1. MnAuSi2 (space group P4/nmm): r²SCAN net spin moment 0.03 μB per atom
2. YMnCo$_{4}$ (space group F$\bar{4}$3m, cubic): revTPSS net spin moment 1.59 μB per atom
3. WMoO$_{3}$ (space group R$\bar{3}$, rhombohedral): r²SCAN+U net spin moment 0.00 μB per atom
4. BaSrYNbO$_{6}$ (space group P4$_{2}$/n, tetragonal): r²SCAN net spin moment 0.00 μB per atom